[DFT (PBEsol)] HfPdAgAl (F-43m): density of states within about 0.2 eV of the Fermi level = 0.397 states/eV per atom, mean Fermi velocity = 5.231 10⁵ m/s
[PBEsol+U] anti-ThCr2Si2-type Gd2BiO2: density of states within about 0.2 eV of the Fermi level = 0.125 states/eV per atom, spin polarisation near the Fermi level = -0.81 %, largest spin moment on one atom = 6.856 μB
[hybrid DFT (HSE06)] Rh4AgLi (Pmmm): density of states within about 0.2 eV of the Fermi level = 0.653 states/eV per atom
[DFT (r2SCAN)] InGeTe2 (R-3m), +3% biaxial strain in the (0001) plane: density of states within about 0.2 eV of the Fermi level = 0.421 states/eV per atom, mean Fermi velocity = 7.572 10⁵ m/s, Drude plasma energy (mean over directions) = 5.225 eV, Drude plasma energy (in the basal plane) = 5.056 eV, Drude plasma energy (along c) = 5.548 eV, resistivity times mean free path, ρλ (mean over directions) = 15.64 10⁻¹⁶ Ω m²
[r²SCAN+rVV10] CoAlGe (P4/nmm): density of states within about 0.2 eV of the Fermi level = 0.327 states/eV per atom, spin polarisation near the Fermi level = 21.35 %, largest spin moment on one atom = 0.653 μB
[r²SCAN+SOC] Pd3Au (I4/mmm): density of states within about 0.2 eV of the Fermi level = 1.452 states/eV per atom, mean Fermi velocity = 2.474 10⁵ m/s
[hybrid DFT (HSE06)] Mo2IrNi (Cmmm): density of states within about 0.2 eV of the Fermi level = 0.582 states/eV per atom, mean Fermi velocity = 5.057 10⁵ m/s
[DFT (PBEsol)] Ge3Si2C (P3m1), -0.5% biaxial strain in the (10-10) plane: density of states within about 0.2 eV of the Fermi level = 0.090 states/eV per atom, energy relative to the unstrained cell = 0.557 meV/atom, mean in-plane stress, positive in tension = -1.007 GPa
[hybrid DFT (HSE06)] MgAuAs (P63mc): density of states within about 0.2 eV of the Fermi level = 0.092 states/eV per atom
[DFT (r2SCAN)] Pd5ZnP (P4/mmm): density of states within about 0.2 eV of the Fermi level = 0.338 states/eV per atom
[vdW-DF2] CaMg2Ag2 (I4/mmm): density of states within about 0.2 eV of the Fermi level = 0.522 states/eV per atom
[hybrid DFT (HSE06)] VCuPd2 (I-4m2): density of states within about 0.2 eV of the Fermi level = 0.311 states/eV per atom, spin polarisation near the Fermi level = 12.04 %, largest spin moment on one atom = 2.133 μB
[DFT (r2SCAN)] ZnIr2Sn2 (P-3m1): density of states within about 0.2 eV of the Fermi level = 0.359 states/eV per atom, Drude plasma energy (mean over directions) = 5.466 eV, Drude plasma energy (in the basal plane) = 6.051 eV, Drude plasma energy (along c) = 4.048 eV, resistivity times mean free path, ρλ (mean over directions) = 12.78 10⁻¹⁶ Ω m², resistivity times mean free path, ρλ (in the basal plane) = 10.40 10⁻¹⁶ Ω m²
[optB88-vdW] famatinite-type Cu3AsSe4, +1.5% shear strain between [110] and [001]: density of states within about 0.2 eV of the Fermi level = 0.316 states/eV per atom
[SCAN+rVV10] SnZrS2Te2 (Cm): density of states within about 0.2 eV of the Fermi level = 0.190 states/eV per atom
[hybrid DFT (HSE06)] HfIrGe (P-6m2): density of states within about 0.2 eV of the Fermi level = 0.523 states/eV per atom, mean Fermi velocity = 4.997 10⁵ m/s, shear modulus (Hill average) = 96.28 GPa, Young's modulus (Hill average) = 249.8 GPa, elastic constant C11 = 390.4 GPa, elastic constant C12 = 202.2 GPa
[DFT (r2SCAN)] Sc3Pt2In (P4/mmm): density of states within about 0.2 eV of the Fermi level = 0.577 states/eV per atom, Drude plasma energy (mean over directions) = 5.398 eV, Drude plasma energy (in the basal plane) = 5.627 eV, Drude plasma energy (along c) = 4.907 eV, resistivity times mean free path, ρλ (mean over directions) = 11.08 10⁻¹⁶ Ω m², resistivity times mean free path, ρλ (in the basal plane) = 10.40 10⁻¹⁶ Ω m²
[DFT (PBEsol)] V2Os (P-3m1): density of states within about 0.2 eV of the Fermi level = 0.576 states/eV per atom, shear modulus (Hill average) = 134.1 GPa, Young's modulus (Hill average) = 347.8 GPa, elastic constant C11 = 453.5 GPa, elastic constant C12 = 194.0 GPa, elastic constant C13 = 203.8 GPa
[LAK] ScIn2Al (I-4m2): density of states within about 0.2 eV of the Fermi level = 0.517 states/eV per atom, mean Fermi velocity = 7.185 10⁵ m/s
[hybrid DFT (HSE06)] HfNb2 (Cmcm), on the lattice of TiNb2: density of states within about 0.2 eV of the Fermi level = 0.826 states/eV per atom
[optB88-vdW] Zr2MoRh (Fm-3m): density of states within about 0.2 eV of the Fermi level = 0.754 states/eV per atom, mean Fermi velocity = 4.123 10⁵ m/s
[DFT (LDA)] AuCuCoSn (P3m1): density of states within about 0.2 eV of the Fermi level = 0.618 states/eV per atom, mean Fermi velocity = 3.621 10⁵ m/s
[hybrid DFT (HSE06)] PtCu2Al (I-4m2): density of states within about 0.2 eV of the Fermi level = 0.281 states/eV per atom, mean Fermi velocity = 10.21 10⁵ m/s
[DFT (PBEsol)] Sr2FeO2F2 (I4/mmm), -1.2% uniaxial strain along [110]: density of states within about 0.2 eV of the Fermi level = 0.329 states/eV per atom, spin polarisation near the Fermi level = -71.07 %, largest spin moment on one atom = 2.650 μB, energy relative to the unstrained cell = 1.088 meV/atom, uniaxial stress, positive in tension = -1.885 GPa
[hybrid DFT (HSE06)] PtPd2Ga (P4/mmm): density of states within about 0.2 eV of the Fermi level = 0.577 states/eV per atom, mean Fermi velocity = 4.410 10⁵ m/s, shear modulus (Hill average) = 54.50 GPa, Young's modulus (Hill average) = 149.4 GPa, elastic constant C11 = 233.9 GPa, elastic constant C12 = 165.3 GPa
[hybrid DFT (HSE06)] NiAs-type ScTe (P6_3/mmc), +1% uniaxial strain along [1-100]: density of states within about 0.2 eV of the Fermi level = 0.514 states/eV per atom, energy relative to the unstrained cell = 0.484 meV/atom, uniaxial stress, positive in tension = 0.709 GPa
[DFT (r2SCAN)] Co3Si (P63/mmc), +2.4% uniaxial strain along [0001], other dimensions held: density of states within about 0.2 eV of the Fermi level = 0.933 states/eV per atom, energy relative to the unstrained cell = 9.274 meV/atom, uniaxial stress, positive in tension = 11.71 GPa
[BEEF-vdW] Ni5AlAs (P4/mmm): density of states within about 0.2 eV of the Fermi level = 0.229 states/eV per atom
[r²SCAN+SOC] RuPtO4 (Cmmm), +1.2% biaxial strain in the (001) plane: density of states within about 0.2 eV of the Fermi level = 0.541 states/eV per atom, energy relative to the unstrained cell = 3.897 meV/atom, mean in-plane stress, positive in tension = 4.802 GPa
[DFT (LDA)] ZrSi (Fm-3m): density of states within about 0.2 eV of the Fermi level = 0.245 states/eV per atom, mean Fermi velocity = 4.581 10⁵ m/s
[hybrid DFT (HSE06)] Pt5Mg (P4/mmm), on the lattice of Pt5Ag: density of states within about 0.2 eV of the Fermi level = 0.839 states/eV per atom
[WC] HfWGe2Si2 (P4mm), on the lattice of NbWGe2Si2: density of states within about 0.2 eV of the Fermi level = 0.299 states/eV per atom